DFT results

Compound  System  Functional  Al-H distance (center to ligand) [Å]  Al-I distance [Å]  H-Al-H angle [degrees]  H-Al-I angle [degrees]
gaseous AlH2I⁻  doublet, anion of: dihydridoiodoaluminium  ωB97X-D3(BJ)  1.623  2.634  113  106